DD-PBE0 gives a single N-for-O substitution in a low-density model of amorphous InGaZnO4 at 5.53 g/cm³ (at an O site originally bonded to Ga at 1.83 Å, Zn at 1.98 Å, In at 2.16 Å, Zn at 2.49 Å) (remark: a learned potential made the glass; not checked against measurements, and a related check on crystals missed; one site in one model) a transition level below conduction band (+1/-1) of 1.56 eV and a transition level above valence band (+1/-1) of 2.11 eV.